Calculated properties

| Formula | Space group | Functional | Width of the hyperbolic region [eV] | Absorptive part ε_2 of the interband dielectric function averaged from 800 to 2500 nm |
|---|---|---|---|---|
| Li4Tl3Pb | I4/mmm | r²SCAN | 0.00 | 55 |